DFT results

Q: What does DFT-r2SCAN give for an O atom (bonded to 3 In and 1 Ga; 3.00 Å from the defect) at an O vacancy holding two H (charge 0; as two H on metals; the missing O was bonded to 1 In, 1 Ga and 2 Zn; nearest metals In at 1.9 Å, Ga at 2.0 Å, Zn at 2.1 Å, Zn at 2.2 Å and Zn at 3.6 Å) in amorphous In-Ga-Zn-O (In:Ga:Zn = 2:1:1) (remark: such values missed their lab check; a learned potential made the glass; the sign means little, as η is near 1)?
A: The quadrupole coupling C_Q of ¹⁷O is -2.69 MHz and the field-gradient asymmetry η is 0.95.

Q: What does DFT-r2SCAN give for an O atom (bonded to 2 In, 1 Ga and 1 Zn at 1.92 to 2.44 Å) in amorphous InGaZnO4 of low density (4.75 g/cm³) (defect-free, quenched sample 5) (remark: such values missed their lab check; a learned potential made the glass)?
A: The quadrupole coupling C_Q of ¹⁷O is -2.47 MHz and the field-gradient asymmetry η is 0.40.

Q: What does LAK on r2SCAN geometries give for an O atom (bonded to 2 In and 1 Ga; 3.46 Å from the defect) at interstitial H (charge -1; as H on metal; nearest metals In at 1.7 Å, In at 2.0 Å, Ga at 3.2 Å, Ga at 3.5 Å and In at 3.5 Å) in amorphous In-Ga-O with In:Ga = 1:1 (remark: such values missed their lab check; a learned potential made the glass; usually not the lowest form at this charge; includes a lasting rearrangement of the glass)?
A: The quadrupole coupling C_Q of ¹⁷O is 4.66 MHz.

Q: What does DFT-r2SCAN give for an O atom (bonded to 3 In and 1 Zn at 1.98 to 2.23 Å) in amorphous In-Ga-Zn-O (In:Ga:Zn = 3:1:2) (defect-free, melt-quenched sample 3) (remark: such values missed their lab check; a learned potential made the glass)?
A: The quadrupole coupling C_Q of ¹⁷O is -1.92 MHz and the field-gradient asymmetry η is 0.60.

Q: What does DFT-r2SCAN give for an O atom (bonded to 1 In and 3 Zn; 2.65 Å from the defect) at an O vacancy holding two H (charge 0; as two H on metals; the missing O was bonded to 3 In and 1 Zn; nearest metals In at 2.1 Å, Zn at 2.1 Å, In at 2.2 Å, In at 2.6 Å and Zn at 2.9 Å) in amorphous In-Zn oxide (In:Zn = 1:3) (remark: such values missed their lab check; a learned potential made the glass)?
A: The quadrupole coupling C_Q of ¹⁷O is 2.70 MHz and the field-gradient asymmetry η is 0.64.

Task: estimate the HSE06 on r2SCAN geometries result for an O atom (bonded to 1 In and 3 Zn; 3.72 Å from the defect) at interstitial H (charge +1; as a hydroxyl; nearest metals Zn at 2.3 Å, Zn at 2.4 Å, Zn at 2.4 Å, In at 2.5 Å and Ga at 3.0 Å) in amorphous In-Ga-Zn-O (In:Ga:Zn = 4:2:3) (remark: such values missed their lab check; a learned potential made the glass).
Answer: quadrupole coupling C_Q of ¹⁷O -3.42 MHz